Simulation summary

DFT (r2SCAN) run on Ag2 Br2 Cl2 Zn1 (space group C2, monoclinic) finished: electronic permittivity by r2SCAN = 3.66
DFT (r2SCAN) run on sodium orthotellurate (space group R-3, rhombohedral) finished: electronic permittivity by r2SCAN = 2.77
DFT (r2SCAN) run on cadmium(II) selenide (space group P63mc, hexagonal) finished: electronic permittivity by r2SCAN = 6.53 [observed: CdSe (phase not stated): electronic permittivity 6.2 (optical frequency)]
DFT (r2SCAN) run on S3 Sb1 Sc1 (space group P21/m, monoclinic) finished: electronic permittivity by r2SCAN = 8.15